[r2SCAN+rVV10] fluorinated hexagonal La2O3(0001), with 15.0 F per nm², surface O atom (bonded to 4 La; 2.3 Å below the surface's top heavy atom) (remark: one of several forms of this termination; the surface is metastable, as it has a lower form): shortest bond length O-La = 2.30 Å, longest bond length O-La = 2.40 Å